Simulation summary

According to RPBE//r2SCAN+rVV10, the reaction O(surface) + 2 HCl(g) → 2 Cl(surface) + H2O(g) on initially bare (100) surface of MgO after replacing 0.7 O per nm² with 2 Cl each (1.41 nm^2 surface supercell) (remark: not checked against measurements) has an average reaction energy from zero to this coverage of -0.43 eV.

According to RPBE//r2SCAN+rVV10, the reaction H(g) → H(surface) on 4H-SiC(0001), with one H on each top Si atom, after adsorbing 4.1 H per nm² (0.98 nm^2 surface supercell) (remark: r2SCAN+rVV10 missed its lab check on metals; a rebuilt layer, which a real surface needn't reach; on the hexagonally stacked one of this polytype's two terraces) has an average reaction energy from zero to this coverage of -1.90 eV.

According to RPBE//r2SCAN+rVV10, the reaction 1/2 Br2(g) → Br(surface) on initially bare Cu(110), after adsorbing 16.7 Br per nm² (0.72 nm² cell) (remark: r2SCAN+rVV10 missed its lab check; a rebuilt layer, which a real surface needn't reach) has an average reaction energy from zero to this coverage of -0.86 eV and an interval-averaged reaction energy (coverage from 11.2/nm² to the current coverage) of -0.52 eV.

According to RPBE//r2SCAN+rVV10, the reaction 1/2 N2(g) → N(surface) on Al(110) slab, initially bare, with N surface coverage of 1.1 atoms per square nanometre (0.90 nm^2 surface supercell) (remark: r2SCAN+rVV10 missed its lab check) has an average reaction energy from zero to this coverage of -0.70 eV.

At the r2SCAN+rVV10 level, the reaction OH(surface) + HCl(g) → Cl(surface) + H2O(g) on β-Si3N4(0001) with 6.0 OH and 6.0 NH per nm², after Cl-for-OH exchange at 6.0 per nm² (1.50 nm^2 surface supercell) (remark: not checked against measurements; the starting surface has a lower form) shows an average reaction energy from zero to this coverage of 0.26 eV and an interval-averaged reaction energy (coverage from 4.0/nm² to the current coverage) of 0.26 eV.

At the RPBE//r2SCAN+rVV10 level, the reaction O(surface) + 1/2 S2(g) → S(surface) + 1/2 O2(g) on initially clean amorphous HfO2 with 7.5 O atoms per nm² replaced by S (1.20 nm^2 surface supercell) (remark: not checked against measurements; a rebuilt layer, which a real surface needn't reach; one patch of a glass that a learned potential made; the slab may be too thin) shows an average reaction energy from zero to this coverage of 2.03 eV.

According to HSE06//r2SCAN+rVV10, the reaction O(surface) + 2 HBr(g) → 2 Br(surface) + H2O(g) on initially bare m-ZrO2(-111) at an oxygen replacement density of 1.5 nm⁻², with 2 Br taking the place of each O (1.33 nm^2 surface supercell) (remark: not checked against measurements) has an average reaction energy from zero to this coverage of -2.00 eV and an interval-averaged reaction energy (coverage from 0.8/nm² to the current coverage) of -1.87 eV.

At the rev-vdW-DF2//r2SCAN+rVV10 level, the reaction F(g) → F(surface) on initially bare Ir(111), after adsorbing 5.2 F per nm² (0.76 nm² cell) (remark: r2SCAN+rVV10 missed its lab check) shows an average reaction energy from zero to this coverage of -3.61 eV.

According to RPA@PBEsol//r2SCAN+rVV10, the reaction HCl(g) → HCl(surface, split or whole) on initially bare (10-10)-oriented AlN after a surface uptake of 3.2 × 10¹⁴ HCl/cm² (0.93 nm^2 surface supercell) (remark: not checked against measurements) has an average reaction energy from zero to this coverage of -3.35 eV.

At the RPBE//r2SCAN+rVV10 level, the reaction O(surface) + F2(g) → 2 F(surface) + 1/2 O2(g) on (0001)-oriented α-quartz SiO2 with 2 F in place of each of 0.7 O atoms per nm² of its originally bare, siloxane-bridged surface (1.44 nm^2 surface supercell) (remark: not checked against measurements) shows an average reaction energy from zero to this coverage of -4.82 eV.

At the RPBE//r2SCAN+rVV10 level, the reaction HCl(g) → Cl(surface) + 1/2 H2(g) on bare InP(110) following chlorine adsorption, 1.4 × 10¹⁴ cm⁻² Cl added (1.47 nm^2 surface supercell) (remark: r2SCAN+rVV10 missed its lab check on metals) shows an average reaction energy from zero to this coverage of -0.40 eV.

At the r2SCAN+rVV10 level, the reaction H(surface) + HCl(g) → Cl(surface) + H2(g) on H-terminated Si(111) surface, one H atop each top Si atom, after Cl substitution of 7.8 H nm⁻² (1.15 nm^2 surface supercell) (remark: this method missed its lab check on metals) shows an average reaction energy from zero to this coverage of -0.81 eV and an interval-averaged reaction energy (coverage from 5.2/nm² to the current coverage) of -0.75 eV.